* the fcc Ir(111) / 7 atomic planes of hcp Ru(0001) / fcc Ir(111) junction, listed from the bottom up, strained by up to 0.4%, close-packed rows parallel, the two leads twinned: LAK + Landauer transport (remark: the same calculation in r2SCAN missed its lab check on sharp joins of pure metals; an idealized interface) Sharvin-corrected specific resistance 0.496 fΩ m², mean electron reflection probability 47.9 %, Landauer conductance per unit area 0.9640 ×10¹⁵ S/m²
* asymmetric 69° grain boundary (-3 -7 5)/(3 -1 11) in L10 TiAl: PBEsol + Landauer transport (remark: the same calculation in r2SCAN missed its lab check on pure metals' clean boundaries; without spin, though a magnetic state lies lower) Sharvin-corrected specific resistance 1.78 fΩ m², mean electron reflectance with the (-3 -7 5) grain as the incident side 62.0 %, mean electron reflectance with the (3 -1 11) grain as the incident side 57.3 %, Landauer conductance per unit area 0.3350 ×10¹⁵ S/m²